DFT results

compound & symmetry & theory & enthalpy of formation [eV/atom] & experiment \\
\hline
rhombohedral BaPd2Au & R-3m, rhombohedral & r²SCAN & -0.63 & - \\
tetragonal VMo5Ge2 & P-4m2, tetragonal & r²SCAN & -0.23 & - \\
orthorhombic TlHg2Br5 & Cmcm, orthorhombic & r²SCAN+rVV10 & -0.62 & - \\
orthorhombic Mg4AuIn & Pmmm, orthorhombic & r²SCAN & -0.25 & - \\
Ag4Zn2Al3 & C2/m & r²SCAN & -0.01 & - \\
tetragonal LaTaNbGe2 & I-4m2, tetragonal & r²SCAN & -0.64 & - \\
orthorhombic Ti5Rh6Au & Immm, orthorhombic & r²SCAN & -0.78 & - \\
triclinic LiTl2MnI6 & P-1, triclinic & r²SCAN+U+rVV10 & -0.74 & - \\
orthorhombic Na2Au2Zn & Immm, orthorhombic & r²SCAN & -0.33 & - \\
triclinic CuTa2O6 & P-1, triclinic & r²SCAN+U & -2.61 & - \\
monoclinic KGeICl2 & P2_1/m, monoclinic & r²SCAN+rVV10 & -1.31 & - \\
orthorhombic Zr4NiCu & Cmmm, orthorhombic & r²SCAN & -0.18 & - \\
monoclinic K3Nb2AsSe11 & Cc, monoclinic & r²SCAN+rVV10 & -0.85 & - \\
tetragonal NH6PO4 & I-42d, tetragonal & r²SCAN & -1.26 & formation enthalpy -346.75 kcal/mol (298 K) \\
rhombohedral SrMg3Br8 & R-3m, rhombohedral & r²SCAN+rVV10 & -1.83 & - \\
monoclinic La6Zn3Al & P2_1/m, monoclinic & r²SCAN & -0.27 & - \\
orthorhombic MoRu6Ga5 & Immm, orthorhombic & r²SCAN & -0.35 & - \\
C5H8Cl3MnNO & P21/c & r²SCAN+rVV10 & -0.56 & - \\
cubic Sc4PS3 & Pm-3m, cubic & r²SCAN & -2.04 & - \\
rhombohedral CsPbSeF & R-3m, rhombohedral & r²SCAN+rVV10 & -1.70 & - \\
Y2PbAt2 & R-3m & r²SCAN+rVV10 & -1.11 & - \\
hexagonal Ti4GaSiC2 & P-6m2, hexagonal & r²SCAN & -0.86 & - \\
hexagonal CaCu3Al2 & P6/mmm, hexagonal & r²SCAN & -0.29 & - \\
Fe4Nb2O9 & Cc & r²SCAN+U & -2.21 & - \\
Er5Au2Bi & I4/mcm & r²SCAN & -0.82 & - \\
monoclinic La8IrIn2 & C2/m, monoclinic & r²SCAN & -0.45 & - \\
orthorhombic ScNiZn4 & Pmma, orthorhombic & r²SCAN & -0.30 & - \\
tetragonal RbK2Cu2F7 & I4/mmm, tetragonal & r²SCAN+U & -2.49 & - \\
orthorhombic Sr2SnSeS3 & Ama2, orthorhombic & r²SCAN+rVV10 & -1.60 & - \\
orthorhombic Cu4Au4Zn3 & Immm, orthorhombic & r²SCAN & -0.13 & - \\
trigonal AcMgAgP2 & P3m1, trigonal & r²SCAN & -1.01 & - \\
monoclinic C10H8CaO11Zn & P2/c, monoclinic & r²SCAN+rVV10 & -1.02 & - \\